First-principles data

We ran CCSD(T)//ωB97X-D3(BJ) on gas-phase dissociative attachment (e + SbO2(OH) → OH⁻ + SbO2) (remark: not checked against measurements) and found that its thermochemical threshold energy at 0 K is 1.25 eV. When (Be, Sn)-codoped w-AlN with Be on 16.7% and Sn on 16.7% of cation sites (no applied stress, one SQS realization with cell contents Al32Be8Sn8N48, uniformly poled (one domain)) is calculated with r²SCAN+rVV10, the clamped-ion piezoelectric constant e33 is -0.49 C/m², the internal-strain part of the piezoelectric constant e33 is 1.91 C/m² and the clamped-ion elastic constant C33 is 459 GPa.